Computed values

Crystal	Symmetry	System	Functional	Remark	Result
Al4PAs3	Pmn2_1, orthorhombic	Be replacing Al (site 3 of 4), 1 in 16	HSE06 hybrid DFT	doubtful: it includes the strain energy of another functional's geometry	ΔE_sub 1.97 eV
La3Zn2Al	P4/mmm	-	r2SCAN meta-GGA	-	formation energy -0.34 eV per atom
SrPd2P4	I4/mmm, tetragonal	-	PET-OMAD-S (machine-learned potential)	-	formation energy -0.68 eV per atom
Sn3Ge5	Pmm2, orthorhombic	neutral vacancy on the Ge sublattice (site 3 of 3), 32-atom cell	r2SCAN meta-GGA	-	DOS within ~0.4 eV of EF 0.200 states/eV per atom
tetragonal Pt3Al	P4/mbm, tetragonal	Rh replacing Pt (site 3 of 3), 1 in 24	r2SCAN+SOC	-	DOS within ~0.4 eV of EF 0.543 states/eV per atom
VSnS2Se2	P-3m1, trigonal	Al replacing Sn, 1 in 4	r2SCAN+D3(BJ)	-	DOS within ~0.4 eV of EF 0.431 states/eV per atom; electron spin polarization in an energy window around EF 52.36 %; total spin magnetic moment of the cell 3.547 μ_B; largest local spin magnetic moment μ_spin 1.266 μ_B
WNiP	P-62m, hexagonal	-	PBEsol+DMFT	-	largest persistent d-electron local moment in the paramagnet 0.047 μ_B; largest equal-time local magnetic moment of any d shell 0.990 μ_B; quasiparticle mass renormalization 1.080
MgCdZnSe3	P3m1	-	HSE06 hybrid DFT	-	atomic volume 26.1 Å³ per atom
Sc4BiTe3	I4/mmm, tetragonal	-	PET-OMat-S (machine-learned potential)	-	bulk modulus B0 61 GPa
InBiTe2	R-3m	-	LAK	doubtful: it includes the strain energy of another functional's geometry	formation energy -0.22 eV per atom
ZrPd5Ga	P4/mmm	neutral Zr vacancy, 28-atom cell	DFT (PBEsol)	-	DOS within ~0.4 eV of EF 0.542 states/eV per atom
Cu6InO8Cl	Fm-3m, cubic	neutral vacancy on the O sublattice, 32-atom cell	DFT (PBEsol)	-	DOS within ~0.4 eV of EF 0.477 states/eV per atom